DFT results

Calculations on Ta4SiC2 [Cmcm] with DFT (r2SCAN) yield an E$_f$ of -0.6 eV atom⁻¹.